Computed values

## In-Ga-Zn oxide (amorphous, 1:4:1 metal atomic ratio), O atom (bonded to 1 In, 1 Ga and 1 Zn; 3.74 Å from the defect) at an O vacancy with one H 2.6 Å away (charge -1; as H on metal; the missing O was bonded to 1 In and 2 Ga; the metals nearest to the vacant site are Ga at 1.4 Å, In at 1.9 Å, Ga at 2.1 Å, Zn at 3.1 Å and Ga at 3.4 Å)
HSE06 on r²SCAN geometries results
remark: such values missed their lab check; a learned potential made the glass; metals trap two of the electrons, and in HSE06 such forms are almost never as stable as charge +1
¹⁷O quadrupolar coupling constant C_Q: 5.74 MHz

## RuTi in No. 221, zirconium diffusion via vacancies, begun from Zr on an Ru site and an Ru vacancy, lowest pair configuration with Zr relocated to an Ti site
RPBE on r²SCAN geometries results
remark: not checked against measurements; a structure wasn't relaxed in its final electronic state; may not be converged with the cell's size; the host rearranges differently round the pair and the lone vacancy
impurity–vacancy binding energy (positive if attractive): 0.65 eV

## ferroelectric orthorhombic HfO2, defect pair of oxygen-site carbon and oxygen-site carbon (C_O–C_O), charge -2, at a 3-fold site of O and a 4-fold site of O, C1 symmetry, local vibrational mode: the highest of 2, mainly a stretch of C-C
r2SCAN results
remark: its lab check passed, but had no case like this
¹²C→¹³C isotope shift of the harmonic frequency with both defect C atoms substituted: -38.4 cm-1

## TiSi2 in No. 70, silicon-site antimony (Sb_Si)
r2SCAN results
remark: not checked against measurements
solution energy of Sb relative to bulk Sb and bulk Si: 1.11 eV

## gaseous SbH2Me, name: dihydrido(methyl)antimony
binary-encounter-Bethe (BEB) theory on Hartree-Fock orbitals with an ωB97M-V threshold results
remark: this method missed its lab check
maximum total EI cross section: 8.57 Å²

## alpha-quartz GeO2 in No. 152, defect pair of the germanium vacancy and the oxygen vacancy (V_Ge–V_O), charge +1, spin 1/2, about C1 symmetry, nucleus: O with 2 Ge at 1.74 to 1.75 Å, 2.87 Å from the atom with the most spin
r²SCAN on HSE06 geometries results
remark: in a test radical the isotropic part was over 25% off the all-electron value
isotropic ¹⁷O hyperfine constant A_iso: -13.9 MHz
anisotropic part b of the ¹⁷O hyperfine interaction (A∥ = a_iso + 2b): -3.44 MHz

## bare RuAl(110), Ru atom (bonded to 6 C, and to 2 Ru and 2 Al of the surface) of intact adsorbed RuCp2, coverage 1.00 per nm²
r²SCAN+rVV10 results
remark: partly dissociated, with a bond stretched by over 18%; at best metastable, as a reacted form is lower
z coordinate relative to the highest non-hydrogen atom of the slab without adsorbate: 1.9 Å

## monoclinic ZrO2 in P21/c, Ti on Zr's site next to interstitial O, in its lowest form at each charge
HSE06 results
remark: the supercell may bias an open shell's anisotropy; not checked against measurements
thermodynamic transition level ε(+1/0) relative to the valence band maximum at a hydrostatic volumetric strain of -1.5%: 1.296 eV
thermodynamic transition level ε(+1/0) relative to the valence band maximum at a hydrostatic volumetric strain of +1.5%: 1.306 eV
CTL (+1/0) referenced to the valence band edge, -2% in-plane biaxial strain on (001): 1.256 eV
CTL (+1/0) referenced to the valence band edge, +2% in-plane biaxial strain on (001): 1.319 eV
(+1/0) charge transition level above the VBM at -1% strain under uniaxial stress along [100]: 1.319 eV
(+1/0) charge transition level above the VBM at +1% strain under uniaxial stress along [100]: 1.270 eV

## alpha-Al2O3 in No. 167, interstitial tantalum atom (Ta_i), charge +2, spin 1/2, about Ci symmetry, nucleus: O with 4 Al at 1.88 to 2.21 Å and 1 Ta at 2.08 Å, 2.08 Å from the atom with the most spin, mean of 2 alike
PBEsol on HSE06 geometries results
remark: this charge is never the stable one
isotropic ¹⁷O hyperfine constant A_iso: 2.91 MHz
anisotropic part b of the ¹⁷O hyperfine interaction (A∥ = a_iso + 2b): -3.70 MHz
¹⁷O nuclear quadrupole coupling e²Qq/h: -1.17 MHz
N↑ − N↓ in the atom's Voronoi cell: 0.035 electrons

## tetragonal rutile SnO2, interstitial nickel atom (Ni_i), charge state +2, 2 unpaired electrons
PBEsol results
d(Ni–O) for the 2 closest O atoms: 1.91 Å
radial force constant k_r between Ni and each of its 2 nearest O neighbours: 10.5 eV/Å²
distance from Ni to each of its 3rd to 6th closest O neighbors: 2.14 Å
Ni–O stretching force constant for the 3rd to 6th nearest O atoms: 1.7 eV/Å²
d(Ni–Sn) for the 2 closest Sn atoms: 2.63 Å
radial force constant k_r between Ni and each of its 2 nearest Sn neighbours: 5.4 eV/Å²

## Mo(Cr) Σ3 (111)/[1-10] symmetric tilt grain boundary, bcc Mo host with Cr at the boundary, solute concentration at the boundary of 1 atom/0.69 nm²
PBEsol results
remark: only its sign in r2SCAN was checked against measurements
solute-induced change in the work of separation per solute atom in the Rice-Wang model, lowest-energy site on either fracture surface (negative = embrittling): 0.87 eV

## (2×1) Si(100) with one fluorine atom chemisorbed on each atom of the surface dimers, etch step (*Si)2(*SiF)SiF + F2(g) → (*Si)(*SiF)SiF2 + *SiF (F2 breaking the Si-Si back bond; doped with P; P in place of a subsurface Si, two bonds from the site), 1.18 nm² surface cell
rev-vdW-DF2//r²SCAN+rVV10 results
remark: not checked against measurements; a state is metallic, and so sensitive to the k-mesh; for very heavy doping, and the dopant's effect is uncertain by about 0.1 eV
ΔE_rxn from isolated reactants to product: -6.75 eV

## product complex of the gas-phase protonolysis Nb(N(CH3)2)5 + N2H4 → Nb(N(CH3)2)4(NH2NH) + HN(CH3)2, singlet state
ωB97M-V//ωB97X-D3(BJ) results
remark: not checked against measurements
H − H(separated reactants) at 298 K: -48.6 kJ/mol

## silicon dangling bond with two Si neighbors and one O neighbor, near the interface between Si(001) and HfO2, 0.6 Å into the Si from interface 2, the lower (001) face of Si against HfO2, total charge -1, reaction: Si-H → bare Si + H in a nearby bond
r²SCAN + transition-state theory with a kT/h prefactor results
remark: one path at one site in one model; a carrier stays in the bands, so the reacting atoms have another charge; the same calculation in HSE06 missed its lab check
log10 of the ZPE-corrected forward rate constant in s⁻¹ at 125 °C: -19.0
log10 of the ZPE-corrected forward rate constant in s⁻¹ at 400 °C: -5.8
log10 of the backward rate constant in s⁻¹, including ZPE correction, at 125 °C: 7.3
log10 of the backward rate constant in s⁻¹, including ZPE correction, at 400 °C: 9.8

## bare β-Si3N4(10-10) after 2 N → 3 O substitution at 3.0 nm⁻², recoil ejection of SiO from the surface, SiO (bridging ligands included) given a 20.83 eV kick normal to and out of the surface, 1 Si-N, 2 Si-O and 1 O-Si bonds to the surface, Si lying 1.04 Å below the top atom, 1.32 nm² lateral cell, 0 K, one MD run
r²SCAN molecular dynamics results
local moment μ(SiO) (within atomic spheres, t = 5.82 fs): 0.00 μB
local moment μ(SiO) (within atomic spheres, t = 12.78 fs): 0.00 μB
local moment μ(SiO) (within atomic spheres, t = 20.83 fs): 0.17 μB
local moment μ(SiO) (within atomic spheres, t = 32.38 fs): 0.72 μB
local moment μ(SiO) (within atomic spheres, t = 46.4 fs): 0.36 μB
local moment μ(SiO) (within atomic spheres, t = 63.45 fs): 0.55 μB

## gas-phase reaction In(CH3)3 + CH3CH2OH → In(CH3CH2O)(CH3)2 + CH4
transition-state theory with Eckart tunneling on PW6B95-D3(BJ)//ωB97X-D3(BJ) results
remark: the same calculation in ωB97M-V missed its lab check on rates
log10 of the bimolecular rate constant in cm³/(molecule·s) at 100 °C (high-pressure limit): -19.6
log10 of the bimolecular rate constant in cm³/(molecule·s) at 200 °C (high-pressure limit): -18.7
log10 of the bimolecular rate constant in cm³/(molecule·s) at 300 °C (high-pressure limit): -18.1
log10 of the bimolecular rate constant in cm³/(molecule·s) at 400 °C (high-pressure limit): -17.6